Simulation summary

We ran PBEsol on rescaled r²SCAN geometries on a free-standing 1.05 nm thick (110) film of RuAl [Pm-3m] (5 atomic layers) (remark: not checked against measurements) and found that its excess energy with respect to bulk at 0 K is 0.398 eV/atom and its excess energy per unit nominal surface area at 0 K is 2.54 J/m2.

When CHCCHCCH(ads) → CHCCH(ads) + CHC(ads) on Mo(321) is calculated with harmonic transition-state theory on optB88-vdW//rev-vdW-DF2 (remark: the same calculation in rev-vdW-DF2 missed its lab check on barriers), the log10 of the forward rate coefficient in s⁻¹ at 200 °C is 4.2, the log10 of the forward rate coefficient in s⁻¹ at 300 °C is 5.8, the log10 of the forward rate coefficient in s⁻¹ at 400 °C is 7.0 and the log10 of the reverse reaction rate per site in s⁻¹ at unit coverages and 300 °C is 0.3.

When CH3NH adsorbed on Si-terminated TiSi(210) (axes b < c < a) is calculated with r²SCAN+rVV10//rev-vdW-DF2 (remark: the same calculation in rev-vdW-DF2 missed its lab check), the formation energy E_f with respect to gaseous CH4, NH3 and H2 is 0.24 eV.

We ran HSE06 on an O vacancy with added H and F near the interface of amorphous HfO2 on amorphous InGa3Zn2O8 (d_int = 0.7 Å (in a-InGa3Zn2O8, from interface #1)) (remark: one site in one model) and found that its spin-only total magnetic moment of the supercell, charge state +2 is 0.00 μ_B.

When the gas-phase reaction NiMe2(cod) → NiMe2 + cod (cod: 1,5-cyclooctadiene) is calculated with a collision-limit estimate on ωB97M-V//PBE0-D3(BJ) (remark: not checked against measurements; unsure, as CCSD(T) disagrees; a ground state's spin is unsure), the upper bound on log10(k∞/s⁻¹) at 200 °C is 5.8, the upper bound on log10(k∞/s⁻¹) at 300 °C is 8.4 and the upper bound on log10(k∞/s⁻¹) at 400 °C is 10.2.

When a peroxide center from intrinsic hole trapping in amorphous InGaZnO4 (q = +2) is calculated with HSE06 (remark: a learned potential made the glass; not checked against measurements, and a related check on crystals missed), the std. dev. of the (+2/0) CTL over VBM sites is 0.17 eV and the standard deviation σ of the height of the (+2/0) defect transition level above the valence band edge, over sites at the VB top is 0.17 eV.

When an isolated pair of neutral La and Hg atoms (lowest electronic state found, relative to the separate atoms) is calculated with scalar-relativistic Hartree-Fock (remark: not checked against measurements), the interaction energy ΔE_int at 0.9 Å is 586.2 eV, the interaction energy ΔE_int at 1 Å is 369.1 eV, the interaction energy ΔE_int at 1.1 Å is 236.2 eV, the interaction energy ΔE_int at 1.2 Å is 154.3 eV, the interaction energy ΔE_int at 1.3 Å is 103.0 eV and the interaction energy ΔE_int at 1.4 Å is 69.99 eV.

We ran B3LYP-D4/C-PCM on the aqueous cleavage of the Ge-O bond of Ge(OH)2F-OSiH3 (a cluster model of SiGe's oxide) by H2O2 (keeping its O-O bond) (1 M etchant, 3 more waters treated explicitly, associative channel) (remark: this method missed its lab check) and found that its Gibbs free energy increase at 25 °C between the two points that define the ωB97M-V barrier is 43.9 kJ/mol.

We ran LDA on wz-AlN:Ca,Hf with 8.33% Ca and 8.33% Hf as percentages of all cation sites (stress-free, Al40Ca4Hf4N48 SQS supercell, one configuration) and found that its ε_⊥^S (static, E ⊥ c) is 9.08 and its static dielectric constant along c at fixed strain is 11.46.

When NH3 adsorbed on a full inhibitor layer of aniline (bound by aniline → C6H6N* + ½ H2; 1.9 per nm²) on bare Ru(0001) (1.57 nm² cell) is calculated with rev-vdW-DF2//r²SCAN+rVV10 (remark: r2SCAN+rVV10 missed its lab check on layers' densities and losses), the ΔE_ads for the molecularly adsorbed state (negative = stable) is -0.86 eV.

We ran optB88-vdW//r²SCAN+rVV10 on the reaction [C4H9S]* + AlMe2(OiPr) → Me* + [C4H9S]AlMe(OiPr) (AlMe2(OiPr) = isopropoxodimethylaluminium) at a full inhibitor layer of butanethiol (bound by BuSH → C4H9S* + ½ H2; 6.1 per nm²), less one molecule per cell, on clean Cu(111) (1.48 nm² supercell) (remark: not checked against measurements) and found that its ΔE_rxn (separated reactants → adsorbed products) is -0.12 eV.

When a free-standing (001) film of 6 cation layers cut from polar orthorhombic (Pca21) ZrO2 (polar axis c, 1×2 cell, with 1 × (OH⁻ added on the positive face and H⁺ added on the negative face) per 53 Å² cell) is calculated with HSE06 on r²SCAN+rVV10 geometries (remark: not checked against measurements; includes the effect of the field from its faces' net charge; rough, as the bare film leaves this phase), the adsorption energy ΔE_ads of H2O on the bare slab, normalized per pair of surface charges added (negative if stabilizing) is -0.796 eV.